Computed values

According to PBEsol ΔSCF on r²SCAN+rVV10 geometries, a surface Ru atom (bonded to O and 9 Ru, and to O of the adsorbate; 1.1 Å below the adsorbate-free surface's top heavy atom; one of 2 alike) beside intact adsorbed O2 on (0001) face of ruthenium with 25% of its hcp hollows filled by oxygen in a 2×2 superstructure (at a coverage of 0.99/nm²) (remark: at best metastable, as a reacted form is lower) has a Ru 3d5/2 core-level binding energy relative to EF (calibrated against one experimental peak) of 280.23 eV and a XPS chemical shift of Ru 3d5/2 from the substrate component of 0.24 eV.